First-principles data

Nb2W2SeTe7 (P3m1), Sb substituting for Te (site 6 of 7), 1 in 21
functional: r2SCAN+rVV10
length of lattice vector a: 3.581 Å
lattice parameter c: 27.97 Å
mean distance between the dopant and its 3 nearest neighbours: 2.880 Å
change in cell volume per atom: -0.233 %

ordered Cd0.25Hg0.75Se0.75Te0.25 (R3m)
functional: DFT (PBEsol)
length of lattice vector a: 8.802 Å
lattice parameter c: 10.80 Å
ρ_calc: 7.414 g/cc
avg. NN distance r_NN: 2.672 Å
average distance between Hg and its 4 nearest neighbours: 2.702 Å

BiPdS (P213)
functional: DFT (r2SCAN)
length of lattice vector a: 6.347 Å

Sr2AlNbO6 (Fm-3m), Hf substituting for Nb, 1 in 4
functional: DFT (PBEsol)
length of lattice vector a: 7.796 Å
mean distance between the dopant and its 6 nearest neighbours: 2.045 Å
change in cell volume per atom: 1.200 %

Cu2RbI3 (Pnma), thallium dopant on a rubidium site (Tl_Rb), 1 out of 8
functional: DFT (r2SCAN)
length of lattice vector a: 14.19 Å
b-axis length: 5.214 Å
lattice parameter c: 11.13 Å
mean distance between the dopant and its 10 nearest neighbours: 3.862 Å
change in cell volume per atom: -0.753 %

ZnY4Se3 (Pm-3m)
functional: DFT (r2SCAN)
length of lattice vector a: 5.789 Å

ordered TaW0.5Mo0.5N2 (P2/m), vanadium dopant on a tantalum site (site 2 of 2), 1 out of 8
functional: DFT (r2SCAN)
length of lattice vector a: 4.920 Å
b-axis length: 2.894 Å
lattice parameter c: 5.761 Å
mean distance between the dopant and its 6 nearest neighbours: 2.162 Å
change in cell volume per atom: -1.140 %

Ti4CO5 (P-1), manganese dopant on a titanium site (Mn_Ti) (next to 1 C and 5 O), 1 out of 12
functional: DFT (r2SCAN)
length of lattice vector a: 2.999 Å
b-axis length: 5.918 Å
lattice parameter c: 6.499 Å
mean distance between the dopant and its 6 nearest neighbours: 2.190 Å
change in cell volume per atom: -0.623 %

ordered Sn0.75Ge0.25SSe (Pm)
functional: HSE06+D3
length of lattice vector a: 6.231 Å
b-axis length: 3.675 Å
lattice parameter c: 12.69 Å
ρ_calc: 4.988 g/cc
avg. NN distance r_NN: 2.541 Å
β (conventional cell): 90.52 °

Al3MnLa (Pm-3m)
functional: DFT (r2SCAN)
length of lattice vector a: 4.605 Å
ρ_calc: 4.671 g/cc
avg. NN distance r_NN: 2.494 Å
average distance between La and its 12 nearest neighbours: 3.257 Å

MnTiO4 (P21/c)
functional: DFT (r2SCAN)
length of lattice vector a: 5.354 Å
b-axis length: 4.506 Å
lattice parameter c: 5.337 Å

Cu3RuLa4 (Pmm2)
functional: DFT (r2SCAN)
length of lattice vector a: 4.058 Å
b-axis length: 4.665 Å
lattice parameter c: 10.44 Å